{"compound": "otherwise H-passivated (110) surface of Si", "system": "band of the Si-H stretch of SiH bonded to three Si (2 modes per cell) at the reacting site before the step SiH2Cl2(g) → SiH2Cl* + Cl* (at two bonded surface atoms (bare Ge and bare Ge)), 1.3 nm² surface cell", "method": "GGA-PBEsol", "remark": "not checked against measurements", "IR intensity per cell with the field normal to the surface [km/mol]": 18}